First-principles data

We ran HSE06 on a fluorine substitutional on oxygen next to an arsenic substitutional on silicon in quartz (silicon(IV) oxide) (P3_221) (charge -1, spin 1/2, about C1 symmetry, nucleus: O with 2 Si at 1.60 to 1.61 Å, 3.45 Å from the atom with the most spin) (remark: this charge is never the stable one) and found that its smallest-magnitude principal value of the ¹⁷O hyperfine tensor is -8.11 MHz, its ¹⁷O principal hyperfine coupling constant (middle by magnitude) is -8.15 MHz, its ¹⁷O principal hyperfine coupling constant (largest in magnitude) is -10.9 MHz and its A_iso^core(¹⁷O) is 0.41 MHz.